Ca2PdO4 in #55, Li at the Ca position / r2SCAN with HSE06 band edges (remark: further charges may be stable) / unpaired-electron count n_unp at a net charge of 0 1 / unpaired-electron count n_unp at a net charge of -1 0.00
A-lanthana, C at the La position / PBE0 (remark: C_La(-3) can rearrange into a lower defect; C_La can rearrange into a lower defect; the host may rearrange around C_La(-3)) / metastable (−2/−3) CTL above the VBM 3.98 eV
AgCuCdGeSe4 (001) in #82, top layer a half layer of AgCu, then 2 Se, from the bulk band edges / HSE06 / ionization energy 5.24 eV
PbZrO3 in Pbam, Al on Zr's site, in the growth that favours it most / r2SCAN with HSE06 band edges / midgap formation energy 0.31 eV